Relaxed structures from a DFT study of these cases:
- a layer of atomic O on the Si/Ti-terminated Ti5Si3(0001) surface; 10.4 O atoms/nm²
- subsurface interstitial O under the Si/Ti-terminated Ti5Si3(0001) surface
- inward diffusion of O at the Si/Ti-terminated Ti5Si3(0001) surface
- outward diffusion of O at the Si/Ti-terminated Ti5Si3(0001) surface
- the transition state for diffusion of O into the Si/Ti-terminated Ti5Si3(0001) surface

They can include metastable forms, forms that only their symmetry keeps from distorting, and reference structures, such as a clean host or a free molecule. Many lattices were held, and may come from another functional. Learned potentials proposed many of the starting structures, and made any amorphous part.

A slab (5 O, 18 Si and 28 Ti atoms), relaxed in rev-vdW-DF2 with the first 16 atoms held:
51
Lattice="7.4436 0 0 -3.7218 6.4463 0 0 0 26.3" pbc="T T F"
Si 2.915 0 5.5
Ti 5.585 0 5.5
Ti 0.929 1.609 5.5
Si -1.458 2.524 5.5
Si 2.264 3.922 5.5
Ti -2.793 4.837 5.5
Ti 3.722 2.149 6.776
Ti 0 4.298 6.776
Ti 1.858 0 8.052
Si 4.529 0 8.052
Ti -0.929 1.609 8.052
Si 1.458 2.524 8.052
Si -2.264 3.922 8.052
Ti 2.793 4.837 8.052
Ti 3.722 2.149 9.328
Ti 0 4.298 9.328
Si 2.921 0.001 10.604
Ti 5.597 0.002 10.604
Ti 0.924 1.598 10.605
Si -1.46 2.53 10.606
Si 2.262 3.916 10.598
Ti -2.8 4.848 10.598
Ti 3.719 2.15 11.876
Ti 0.006 4.299 11.881
Si 5.176 3.915 13.138
Ti 2.797 4.847 13.14
Ti 1.853 0.001 13.156
Si 4.526 0.012 13.158
Ti -0.921 1.604 13.152
Si 1.468 2.527 13.162
Ti -0.009 4.304 14.402
Ti 3.735 2.154 14.457
Si 2.918 0.039 15.706
Ti 0.92 1.615 15.687
Si 5.968 2.53 15.714
Si 2.282 3.894 15.672
Ti -2.785 4.833 15.658
Ti 1.85 6.444 15.71
Ti 0.017 4.326 16.911
Ti 3.766 2.133 17.277
Si 1.438 2.749 18.135
Si -2.052 4.049 18.142
Ti 2.911 4.858 18.086
Ti 1.779 0.147 18.215
Ti -0.883 1.591 18.241
Si 0.821 6.24 18.206
O 3.393 0.811 18.886
O 5.051 2.571 18.863
O 0.8 1.529 19.243
O -2.899 5.142 19.168
O 2.194 6.393 19.205

A slab (5 O, 18 Si and 28 Ti atoms), relaxed in rev-vdW-DF2 with the first 16 atoms held:
51
Lattice="7.4436 0 0 -3.7218 6.4463 0 0 0 26.3" pbc="T T F"
Si 2.915 0 5.5
Ti 5.585 0 5.5
Ti 0.929 1.609 5.5
Si -1.458 2.524 5.5
Si 2.264 3.922 5.5
Ti -2.793 4.837 5.5
Ti 3.722 2.149 6.776
Ti 0 4.298 6.776
Ti 1.858 0 8.052
Si 4.529 0 8.052
Ti -0.929 1.609 8.052
Si 1.458 2.524 8.052
Si -2.264 3.922 8.052
Ti 2.793 4.837 8.052
Ti 3.722 2.149 9.328
Ti 0 4.298 9.328
Ti 0.923 1.599 10.603
Si -1.459 2.527 10.602
Si 2.261 3.918 10.605
Ti -2.798 4.847 10.608
Si -0.801 6.445 10.606
Ti 1.875 6.445 10.6
Ti 3.723 2.149 11.877
Ti -0.001 4.294 11.875
Ti 6.518 1.601 13.149
Si 1.455 2.528 13.16
Si -2.255 3.918 13.171
Ti 2.799 4.838 13.159
Ti -1.87 6.444 13.155
Si 0.806 6.439 13.152
Ti 3.718 2.143 14.397
Ti 0.001 4.298 14.429
Ti 5.654 0.004 15.685
Ti 0.901 1.553 15.691
Si -1.479 2.591 15.654
Si 2.216 3.865 15.676
Ti 4.627 4.865 15.722
Si -0.728 6.43 15.687
O 7.41 0.018 16.91
Ti 3.771 2.146 16.978
Ti -0.021 4.269 17.168
Ti 1.698 0.029 18.099
Ti 2.751 4.996 18.111
Si 4.337 0.041 18.204
Ti 6.546 1.541 18.193
Si 1.655 2.628 18.155
Si 5.053 3.789 18.275
O -0.847 3.388 18.832
O 5.776 0.037 19.242
O 0.898 1.48 19.21
O -2.92 5.06 19.251

A slab (5 O, 18 Si and 28 Ti atoms), relaxed in rev-vdW-DF2 with the first 16 atoms held:
51
Lattice="7.4436 0 0 -3.7218 6.4463 0 0 0 26.3" pbc="T T F"
Si 2.915 0 5.5
Ti 5.585 0 5.5
Ti 0.929 1.609 5.5
Si -1.458 2.524 5.5
Si 2.264 3.922 5.5
Ti -2.793 4.837 5.5
Ti 3.722 2.149 6.776
Ti 0 4.298 6.776
Ti 1.858 0 8.052
Si 4.529 0 8.052
Ti -0.929 1.609 8.052
Si 1.458 2.524 8.052
Si -2.264 3.922 8.052
Ti 2.793 4.837 8.052
Ti 3.722 2.149 9.328
Ti 0 4.298 9.328
Si 2.921 0 10.606
Ti 5.594 0 10.608
Ti 0.921 1.597 10.601
Si -1.461 2.531 10.601
Si 2.261 3.916 10.601
Ti 4.643 4.849 10.601
Ti 3.723 2.148 11.875
Ti 0.001 4.298 11.875
Ti 6.516 1.599 13.138
Si 1.457 2.529 13.146
Si 5.179 3.917 13.146
Ti 2.794 4.847 13.138
Ti 1.85 0 13.157
Si 4.519 0 13.174
Ti 3.715 2.148 14.431
Ti -0.007 4.298 14.431
Si 2.908 0 15.7
Ti 0.924 1.59 15.664
Si -1.454 2.54 15.679
Si 2.268 3.906 15.678
Ti -2.798 4.856 15.664
Ti 5.512 0 15.81
Ti 3.73 2.033 17.101
Ti 0.009 4.413 17.101
Ti -0.679 1.504 18.056
Si 1.541 2.738 18.067
Si 5.263 3.708 18.067
Ti 3.043 4.942 18.056
Si 4.657 0 18.42
Ti 1.937 0 18.455
O 3.526 1.172 18.881
O -0.196 5.274 18.881
O 0.941 1.539 19.214
O -2.781 4.907 19.214
O 6.064 0 19.292

A slab (5 O, 18 Si and 28 Ti atoms), relaxed in rev-vdW-DF2 with the first 16 atoms held:
51
Lattice="7.4436 0 0 -3.7218 6.4463 0 0 0 26.3" pbc="T T F"
Si 2.915 0 5.5
Ti 5.585 0 5.5
Ti 0.929 1.609 5.5
Si -1.458 2.524 5.5
Si 2.264 3.922 5.5
Ti -2.793 4.837 5.5
Ti 3.722 2.149 6.776
Ti 0 4.298 6.776
Ti 1.858 0 8.052
Si 4.529 0 8.052
Ti -0.929 1.609 8.052
Si 1.458 2.524 8.052
Si -2.264 3.922 8.052
Ti 2.793 4.837 8.052
Ti 3.722 2.149 9.328
Ti 0 4.298 9.328
Si 2.925 0 10.621
Ti 5.601 0.004 10.587
Ti 0.925 1.601 10.626
Si -1.459 2.534 10.614
Si 2.263 3.922 10.579
Ti -2.793 4.85 10.598
Ti 3.711 2.169 11.873
Ti 0.018 4.286 11.882
Si 4.527 0 13.094
Si -2.251 3.94 13.147
Ti 2.808 4.86 13.091
Ti 1.845 0.023 13.178
Ti -0.918 1.629 13.189
Si 1.475 2.555 13.235
Ti 3.796 2.118 14.421
Ti -0.021 4.347 14.477
Ti 5.662 0.012 15.54
Si 2.303 3.861 15.56
Si 2.896 0.06 15.73
Ti -2.774 4.85 15.717
Ti 0.927 1.651 15.769
Si -1.435 2.559 15.807
Ti 3.698 2.241 17.057
Ti 0.04 4.405 17.203
O 1.445 5.813 17.327
Si -2.225 3.865 18.202
Ti 2.951 4.958 18.19
Ti 1.88 0.097 18.291
Si 1.621 2.711 18.271
Ti -0.742 1.815 18.377
Si 4.492 0.408 18.572
O -0.295 5.654 19.055
O -2.891 5.092 19.267
O 5.958 0.247 19.371
O 0.926 1.507 19.354

A slab (5 O, 18 Si and 28 Ti atoms), relaxed in rev-vdW-DF2 with the first 16 atoms held:
51
Lattice="7.4436 0 0 -3.7218 6.4463 0 0 0 26.3" pbc="T T F"
Si 2.915 0 5.5
Ti 5.585 0 5.5
Ti 0.929 1.609 5.5
Si -1.458 2.524 5.5
Si 2.264 3.922 5.5
Ti -2.793 4.837 5.5
Ti 3.722 2.149 6.776
Ti 0 4.298 6.776
Ti 1.858 0 8.052
Si 4.529 0 8.052
Ti -0.929 1.609 8.052
Si 1.458 2.524 8.052
Si -2.264 3.922 8.052
Ti 2.793 4.837 8.052
Ti 3.722 2.149 9.328
Ti 0 4.298 9.328
Ti 0.922 1.597 10.597
Si 5.983 2.526 10.6
Si 2.261 3.913 10.616
Ti 4.644 4.845 10.608
Si -0.803 6.445 10.594
Ti 1.874 6.443 10.618
Ti 3.73 2.142 11.879
Ti -0.006 4.296 11.872
Si 1.456 2.52 13.119
Ti -1.882 6.44 13.119
Ti 6.506 1.601 13.156
Si 5.179 3.914 13.162
Ti 2.788 4.838 13.189
Si 0.776 6.438 13.19
Ti 0.02 4.25 14.448
Ti 3.696 2.169 14.454
Ti 0.9 1.575 15.612
Si -0.78 6.416 15.595
Ti 5.654 0.002 15.662
Si 5.965 2.54 15.721
Ti 4.63 4.837 15.666
Si 2.253 3.915 15.79
Ti 3.812 1.867 17.125
Ti 0.03 4.475 17.151
Si 1.569 2.521 17.939
Si 5.189 3.825 18.067
Ti 6.495 1.594 18.172
Ti 2.709 4.93 18.298
O 0.819 4.931 18.877
Ti 1.784 0.116 19.011
Si 4.404 0.199 19.052
O 0.767 1.704 19.275
O 4.477 4.933 19.258
O 6.052 0.208 19.482
O 3.179 0.251 20.195

A slab (5 O, 18 Si and 28 Ti atoms), relaxed in rev-vdW-DF2 with the first 16 atoms held:
51
Lattice="7.4436 0 0 -3.7218 6.4463 0 0 0 26.3" pbc="T T F"
Si 2.915 0 5.5
Ti 5.585 0 5.5
Ti 0.929 1.609 5.5
Si -1.458 2.524 5.5
Si 2.264 3.922 5.5
Ti -2.793 4.837 5.5
Ti 3.722 2.149 6.776
Ti 0 4.298 6.776
Ti 1.858 0 8.052
Si 4.529 0 8.052
Ti -0.929 1.609 8.052
Si 1.458 2.524 8.052
Si -2.264 3.922 8.052
Ti 2.793 4.837 8.052
Ti 3.722 2.149 9.328
Ti 0 4.298 9.328
Si 2.919 0 10.617
Ti 5.6 0 10.604
Ti 0.923 1.597 10.604
Si 5.984 2.527 10.615
Si 2.263 3.917 10.615
Ti 4.643 4.848 10.602
Ti 3.723 2.149 11.862
Ti 0.001 4.294 11.864
Si 4.464 0.004 13.126
Si 1.496 2.574 13.131
Si 5.207 3.866 13.125
Ti -0.894 1.548 13.164
Ti 2.825 4.894 13.172
Ti -1.936 6.443 13.173
O 7.436 0.003 14.421
Ti 3.727 2.143 14.43
Ti 0.003 4.296 14.4
Ti -2.825 4.904 15.643
Ti 1.931 6.441 15.644
Si 2.985 0.009 15.701
Ti 0.889 1.542 15.652
Si 5.938 2.582 15.701
Si 2.249 3.849 15.7
Ti -0.012 4.312 16.976
Ti 3.735 2.123 17.158
Ti -0.817 1.533 18.101
Si 1.462 2.687 18.101
Ti 2.949 4.788 18.143
Si -2.128 3.814 18.155
Si 0.842 6.276 18.161
Ti -1.842 6.444 18.235
O 3.472 0.945 18.824
O 2.222 6.429 19.145
O 0.846 1.461 19.179
O -2.847 5.065 19.2
